Computed values

langasite-type Sr$_{3}$Al$_{3}$Si$_{2}$TaO$_{14}$, neutral oxygen vacancy (V$_\text{O}$) (next to 1 Al and 1 Ta), 46-atom cell, from the pure elements by DFT (PBEsol) => formation energy 6.17 eV
In$_{2}$Al$_{2}$PAs$_{3}$ [Cm] by PET-MAD-S 1.6+D3(BJ) (machine-learned potential) => volume 24.5 Å³ per atom
NiSe [R3m], (11-20) surface, 4.9 Å film by DFT (PBE) (remark: doubtful: it includes the strain energy of another functional's geometry) => surface energy 0.50 J/m²
Mg$_{3}$P$_{2}$ [Pn$\bar{3}$m], (111)-oriented surface, 10.4 Å film by PBE+D3 => ionization potential 3.92 eV
InAl$_{2}$P$_{2}$As [Imm2], (100)-oriented surface, 8.0 Å film by DFT (PBEsol) => surface energy 0.79 J/m²
TiSnTe$_{4}$ [P3m1], niobium substituting for titanium (Nb$_\text{Ti}$), 1 in 4 by DFT-LDA => density of states within about 0.4 eV of the Fermi level 0.647 states/eV per atom
rutile GeO$_{2}$, (110)-oriented surface, 9.4 Å film by revPBE+D3(BJ) (remark: doubtful: it includes the strain energy of another functional's geometry) => surface energy 1.42 J/m²
ZnCdTe$_{2}$ [P$\bar{4}$m2], bismuth substituting for cadmium (Bi$_\text{Cd}$), 25% Bi by HSEsol => theoretical widest gap near the Fermi level 0.768 eV, theoretical gap between filled and empty levels 0.000 eV